Within RPBE//rev-vdW-DF2, CH3CHCCCH2 on CsCl-type RuSi(110) terminated by both Ru and Si (remark: the same calculation in rev-vdW-DF2 missed its lab check on binding energies) is found to have a harmonic free energy of adsorption at 10 Pa (200 °C) of 0.56 eV, a harmonic free energy of adsorption at 10 Pa (300 °C) of 0.88 eV and a harmonic free energy of adsorption at 10 Pa (400 °C) of 1.19 eV.
Within RPBE//rev-vdW-DF2, RhCl(CO)2 adsorbed on Al/Rh-terminated RhAl(110) (remark: the same calculation in rev-vdW-DF2 missed its lab check on binding energies; some starts fell apart, so it may be short-lived) is found to have a harmonic free energy of adsorption at 10 Pa (200 °C) of -0.45 eV, a harmonic free energy of adsorption at 10 Pa (300 °C) of -0.16 eV and a harmonic free energy of adsorption at 10 Pa (400 °C) of 0.13 eV.
Within RPBE//rev-vdW-DF2, atomic iodine adsorbed on ruthenium (0001) (remark: the same calculation in rev-vdW-DF2 missed its lab check on binding energies) is found to have a harmonic free energy of adsorption at 10 Pa (200 °C) of -1.96 eV, a harmonic free energy of adsorption at 10 Pa (300 °C) of -1.75 eV and a harmonic free energy of adsorption at 10 Pa (400 °C) of -1.54 eV.
SiCl3OC(CH3)(CHC(CH3)(O)) adsorbed on Si-terminated NiSi2(111) was studied in optB88-vdW//rev-vdW-DF2 (remark: the same calculation in rev-vdW-DF2 missed its lab check on binding energies; a lower, chelated state may have been missed), where its harmonic free energy of adsorption at 10 Pa (200 °C) equals -0.32 eV, its harmonic free energy of adsorption at 10 Pa (300 °C) equals -0.01 eV and its harmonic free energy of adsorption at 10 Pa (400 °C) equals 0.30 eV.